First-principles data

r2SCAN meta-GGA gives Ir₄Ag₄O₁₃ (F4̄3m, cubic) (remark: the magnetic order is undecided) a magnetic moment of 0.01 μB per atom.

r2SCAN+U gives MnSiO3 (C2/c) a particle elongation (Gibbs–Wulff construction) of 1.26, a flatness of the Wulff polyhedron of 1.21, a Wulff area fraction of the main facet family of 52 %, a weighted surface energy γ̄ (Wulff shape) of 0.97 J/m2, an E_f of a 5 nm nanoparticle of -2.610 eV/atom and a particle sphericity from the Wulff construction of 0.88.

r2SCAN meta-GGA gives V_O (q = 0) in Ag₃SiO₄ (R3c, rhombohedral) a ΔM_tot per vacancy of -1.03 μ_B.

HSE06 hybrid DFT gives SnSi₉ (I4̄m2, tetragonal) a calculated direct band gap of 0.79 eV and a calculated band gap with SOC of 0.73 eV.

r2SCAN meta-GGA predicts that AlAuPd₂ (102) (P4/mmm, tetragonal) has an E_vac − EF of 4.92 eV.

r2SCAN meta-GGA gives Hᵢ in In₃Zr₇N₂ (Cmmm, orthorhombic) a H–host binding energy for a single guest atom of 0.12 eV, an effective volume of one added hydrogen atom of 2.0 Å3 and a net cell magnetic moment change ΔM for one added H atom of 0.00 μ_B.

r2SCAN+rVV10 gives V_In (q = 0) in AlInP₂ (I4̄2d, tetragonal) a ΔM_tot per vacancy of 3 μ_B.

r2SCAN meta-GGA predicts that TcMoW₂TaO₁₅ (P1̄, triclinic) has a weighted surface energy γ̄ (Wulff shape) of 0.27 J/m2, a Wulff area fraction of the main facet family of 69 %, a flatness of the Wulff polyhedron of 3.8, a particle elongation (Gibbs–Wulff construction) of 1.32, a particle sphericity from the Wulff construction of 0.62 and an E_f of a 5 nm nanoparticle of -2.129 eV/atom.

TASK predicts that SrNd2Ga2O7 (Cmcm) (remark: 4f levels left out) has a calculated offset of the lowest direct gap above the band gap from the TASK meta-GGA of 0.00 eV.

r2SCAN meta-GGA gives Ag₉Sr₃S₈ (R3m, rhombohedral) a magnetic moment of 0.00 μB per atom.

r2SCAN meta-GGA predicts that Al₂Ti (C2/m, monoclinic) has a calculated bandgap energy of 0.00 eV.

r2SCAN+U predicts that Ni₃ZnO₄ (Pm3̄m, cubic) has a volume per atom of 9.3 Å³ per atom.

r2SCAN+rVV10 predicts that chalcopyrite SnCdAs₂ has a compression modulus of 58 GPa.

In the lab, Sb2Te3 (phase not stated) shows a band gap of 0.3 eV (approximate value, p-type). r2SCAN+rVV10 gives Sb₂Te₃ (P3̄c1, trigonal) a calculated bandgap energy of 0.55 eV.

an optimally tuned hybrid (PBE-based) predicts that TiGe3O8 (C2/m) has a tuned short-range Fock exchange fraction α of 26.0 % and a second central moment of the Wannier function used in the tuning procedure of 0.82 Å².

r2SCAN meta-GGA predicts that BaCa2Sn3 (Cmcm) has a heat of formation of -0.76 eV/atom.

r2SCAN+rVV10 predicts that CuTbS₂ (P2₁/c, monoclinic) has a heat of formation of -1.65 eV/atom.

r2SCAN meta-GGA predicts that W₃Mg₂O₈ (P6₃mc, hexagonal) has a compression modulus of 187 GPa.

r2SCAN meta-GGA gives Sc₁₂Ni₃CsGe₃Te₁₂ (P6̄2m, hexagonal) a volume per atom of 28.2 Å³ per atom.

r2SCAN meta-GGA predicts that Tc₂Mo₂Ti₃ (101̄7) (R3̄m, rhombohedral) has an E_vac − EF of 4.60 eV.

HSE06 hybrid DFT predicts that Cs₂B₃ON₃ (P321, trigonal) has a calculated direct band gap of 1.49 eV and a calculated band gap with SOC of 1.48 eV.

r2SCAN+rVV10 predicts that ZnInO₅P (Pnnm, orthorhombic) has a heat of formation of -2.06 eV/atom.

r2SCAN+rVV10 predicts that Cd₅Hg₅Te₂S₈ (I4̄, tetragonal) has a density of 6.43 g cm⁻³, an energy relative to competing phases of 35 meV/atom and a cohesive energy Ec of 2.46 eV/atom.

r2SCAN meta-GGA predicts that CsGaPo2 (I4/mcm) has a heat of formation of -0.68 eV/atom.

DFT (PBEsol) predicts that FeSi-type CoGe has a magnetic moment of 0.00 μB per atom.

r2SCAN+rVV10 gives CaAuBF₁₀ (R3̄, rhombohedral) a shear modulus of 10 GPa and a Young's modulus of 24 GPa.

r2SCAN+D4 gives BO (R3̄m, rhombohedral) a volume per atom of 12.6 Å³ per atom.

r2SCAN meta-GGA predicts that Ta₈Ba₇O₂₄ (I4/mmm, tetragonal) has a heat of formation of -3.18 eV/atom.

r2SCAN meta-GGA gives V_Co (q = 0) in Ga₅Ni₄Co₃ (Pmm2, orthorhombic) a ΔM_tot per vacancy of -1.91 μ_B.

r2SCAN+U gives Mg₄CuO₅ (001) (Pnnm, orthorhombic) a specific surface energy of 1.05 J/m2.

r2SCAN meta-GGA predicts that the (101) surface of Ni2Pt9CuZn3Al (P4/mmm) (remark: on the NiPt5ZnAl side of (101), with the saddle 0.17 eV below the gas) has a dissociative adsorption barrier of gas-phase H₂O (r2SCAN) of 0.00 eV.

r2SCAN meta-GGA predicts that the (100) surface of Cs2InGaSe4 (C2) has a specific surface energy of 0.19 J/m2.